Compound & Space group & Case & Theory & Remark & Volume [Å³ per atom] \\
\hline
HfTiGe & P4/nmm & biaxially strained by +2% in the (110) plane & r2SCAN meta-GGA & - & 18.1 \\
CaSc$_{2}$Te$_{4}$ & I422 & - & r2SCAN+rVV10 & - & 33.8 \\
ordered FrNiBr$_{1.5}$Cl$_{1.5}$ & R$\bar{3}$m & - & r2SCAN meta-GGA & - & 27.2 \\
Ag$_{3}$CuF$_{8}$ & R$\bar{3}$m & - & r2SCAN meta-GGA & - & 12.6 \\
TiCu$_{2}$ & Cmcm & - & DFT (PBEsol) & - & 13.0 \\
ordered Ba$_{0.5}$Ca$_{0.5}$Cu$_{2}$O$_{3}$ & P2$_{1}$/m & - & SevenNet-l3i5 (machine-learned potential) & - & 14.9 \\
zinc-blende BeS & F-43m & +1% biaxial strain in the (001) plane & vdW-DF3-opt2 & - & 14.5 \\
CuScSeTe & R3m & uniaxial strain ε = -3% along [11$\bar{2}$0] & MACE-MPA-0 (machine-learned potential) & - & 27.2 \\
Fe$_{4}$Co$_{3}$Ni & I4/mmm & - & DFT (PBEsol) & - & 11.0 \\
LiScTe$_{2}$ & Pmma & - & r2SCAN meta-GGA & - & 26.2 \\
NbW$_{3}$Se$_{5}$Te$_{3}$ & P3m1 & uniaxial strain ε = -3% along [0001] & r2SCAN+rVV10 & - & 22.2 \\
ordered Sn$_{0.3}$Ge$_{0.4}$Si$_{0.3}$ & Imm2 & biaxially strained by +1.5% in the (001) plane & GFN1-xTB (tight binding) & - & 26.3 \\
Ba$_{2}$BiSb$_{3}$S$_{8}$ & Cm & - & rev-vdW-DF2 & - & 27.5 \\
Ag$_{3}$Zn$_{6}$Ga$_{2}$BO$_{12}$ & I222 & biaxially strained by +2.25% in the (010) plane & r2SCAN meta-GGA & - & 11.9 \\
NiAl$_{2}$S$_{4}$ & C2/m & - & DFT (PBEsol) & not the ground state; doubtful & 15.8 \\
RhCo$_{3}$Al$_{4}$ & P4/mmm & - & MACE-MPA-0 (machine-learned potential) & - & 12.1 \\